r2SCAN run on ordered Ga₀.₂₅Al₀.₇₅P [P4̄3m, No. 215], interstitial Ag atom, alloy with an ordered atomic arrangement finished: Bader charge of the Ag atom in charge state +1 = -0.03 e, Bader charge of the Ag atom in charge state -1 = 0.06 e